Computed values

DFT (r2SCAN) run on lithium rubidium sulfate in P21/c finished: nearest neighbours (S–O) = 1.47 Å, nearest neighbours (Li–O) = 1.91 Å, nearest neighbours (Rb–O) = 2.88 Å
DFT (r2SCAN) run on Ag6ClGdO8 in Fm-3m finished: nearest neighbours (Ag–O) = 2.08 Å, nearest neighbours (Gd–O) = 2.41 Å, nearest neighbours (Ag–Cl) = 3.51 Å